DFT results

Within HISS, Al2AsSb (I-42d) is found to have a calculated maximum gap around the Fermi energy of 2.098 eV and a calculated ε(lowest unoccupied) − ε(highest occupied) of 2.098 eV.
Within DFT (PBEsol), the (110) surface of HfZr<sub>3</sub>CN<sub>3</sub> (P4mm) (4.6 Å film) is found to have a WF of 2.50 eV.
Within r2SCAN meta-GGA, a neutral Pb monovacancy (site 4 of 4) in ordered PbS<sub>0.125</sub>Se<sub>0.875</sub> (Pmmm) (32-atom cell) is found to have a mean radial displacement of the defect's first coordination shell (positive outward) of 0.076 Å and a displacement d<sub>max</sub> of the most displaced host atom of 0.183 Å.
A neutral Te monovacancy in PtSeTe (P3m1) (27-atom cell) was studied in r²SCAN+rVV10, where its N(E) within ~0.4 eV of E<sub>F</sub> equals 0.373 states/eV per atom.
Within rev-vdW-DF2, Al at the W position in monoclinic tungsten diphosphide (1 in 12) (remark: doubtful: it includes the strain energy of another functional's geometry) is found to have a ΔE<sub>sub</sub> of 1.31 eV.
CoNi3B4 (Cm) was studied in MACE-MPA-0 (machine-learned potential), where its G<sub>H</sub> equals 111.2 GPa, its modulus of elasticity (Hill average) equals 291.8 GPa, its largest normal-mode wavenumber at the simulation cell's Brillouin-zone center equals 691.0 1/cm, its ΔH<sub>mix</sub> relative to CoB (Cmcm) and NiB (Cmcm) equals 0.394 meV atom⁻¹, its ν<sub>H</sub> equals 0.312 and its aggregate compressional wave velocity V<sub>P</sub> equals 7.457 km/s.
Within r²SCAN+rVV10, neutral Co on the Li site in LiZrCoGe (F-43m) (32-atom cell, from the pure elements) is found to have a defect formation energy of 0.75 eV.
Zr substituting for Hf in ScHf2Co4Si4 (C2/m) (1 in 6) was studied in HSE06 hybrid DFT, where its ΔE<sub>sub</sub> equals -0.05 eV.
A neutral Ga interstitial in Ga6N4PAs (P3m1) (36-atom cell, from the pure elements) was studied in PBEsol+D3(BJ) (remark: doubtful: it includes the strain energy of another functional's geometry), where its defect formation energy equals 1.18 eV.
Al at the Ni position in L12 PtNi<sub>3</sub> (Pm-3m) (1 in 24) was studied in r2SCAN meta-GGA, where its N(E) within ~0.4 eV of E<sub>F</sub> equals 1.090 states/eV per atom, its electron spin polarization in an energy window around E<sub>F</sub> equals -70.06 %, its net magnetic moment of the simulation cell (spin only) equals 20.95 Bohr magnetons and its maximum spin magnetic moment on a single atom equals 0.908 Bohr magnetons.
Within HSE06 hybrid DFT, the (100) surface of CdSnO<sub>3</sub> (cadmium metastannate) (Pnma) (11.2 Å film) is found to have a ⟨d<sub>NN</sub>⟩ of 2.058 Å, a vertical distance between the film's topmost and bottommost nuclei of 10.50 Å and a minimum interatomic distance of 1.968 Å.
Sb at the Si position (next to 3 Co and 1 Ni) in Hf<sub>2</sub>CoNiSi<sub>2</sub> (R3m) (1 in 8) was studied in HSE06 hybrid DFT, where its N(E) within ~0.4 eV of E<sub>F</sub> equals 0.211 states/eV per atom, its electron spin polarization in an energy window around E<sub>F</sub> equals -23.60 %, its net magnetic moment of the simulation cell (spin only) equals 2.972 Bohr magnetons and its maximum spin magnetic moment on a single atom equals 1.109 Bohr magnetons.
Within r2SCAN meta-GGA, the (10-10) surface of MnNi<sub>5</sub> (P-62m) (3.7 Å film) is found to have a N(E) within ~0.2 eV of E<sub>F</sub> of 0.759 states/eV per atom, an electron spin polarization in an energy window around E<sub>F</sub> of -63.36 % and a maximum spin magnetic moment on a single atom of 3.664 Bohr magnetons.
Within DFT (PBEsol), the (11-20) surface of BaNiCu<sub>2</sub> (R-3m) (8.3 Å film) is found to have a WF of 3.08 eV.
AgCu<sub>3</sub>In<sub>4</sub>Te<sub>8</sub> (P1) was studied in HSE06 hybrid DFT, where its calculated maximum gap around the Fermi energy equals 1.038 eV and its calculated ε(lowest unoccupied) − ε(highest occupied) equals 1.038 eV.
Within r2SCAN meta-GGA, a neutral Se monovacancy (next to 4 Sr and 2 Y) in Sr<sub>4</sub>YSe<sub>5</sub> (I4/m) (30-atom cell) is found to have a N(E) within ~0.4 eV of E<sub>F</sub> of 0.317 states/eV per atom.
Within DFT (PBEsol), RhCoZnAl (F-43m) is found to have an elastic constant C<sub>44</sub> of 123.0 GPa, a ν<sub>H</sub> of 0.289, an aggregate compressional wave velocity V<sub>P</sub> of 6.174 km/s, a S-wave velocity of the polycrystalline material of 3.363 km/s and a Θ<sub>D</sub> (elastic) of 484.2 K.
Within SevenNet-l3i5 (machine-learned potential), YSc<sub>2</sub>Ti<sub>3</sub>Pt<sub>3</sub> (Amm2) is found to have a bulk modulus B of 111 GPa.
In<sub>3</sub>Ga<sub>2</sub>P<sub>4</sub>Sb (R3m) was studied in PET-OMAD-S (machine-learned potential), where its bulk modulus B equals 61 GPa.
Within r2SCAN meta-GGA, Sr<sub>3</sub>In<sub>7</sub>Ga<sub>4</sub> (P-1) is found to have a lattice parameter a of 4.619 Å, a unit cell dimension b of 9.061 Å and a cell length c of 9.520 Å.
CrB4 (Immm) was studied in SOGGA11, where its N(E) within ~0.4 eV of E<sub>F</sub> equals 0.160 states/eV per atom.
Within HSE06 hybrid DFT, AgZn<sub>2</sub>AlSe<sub>4</sub> (Fmm2) is found to have an electron effective mass of 0.15 mₑ.
Within r2SCAN meta-GGA, the (100) surface of Zr<sub>2</sub>Co<sub>2</sub>Sn (P4/mbm) (10.6 Å film) is found to have a specific surface energy of 1.85 J/m².
Within vdW-DF-C09, Bi substituting for Te in MnTe (I-4m2) (1 in 16) (remark: doubtful: it includes the strain energy of another functional's geometry) is found to have a ΔE<sub>sub</sub> of 2.10 eV.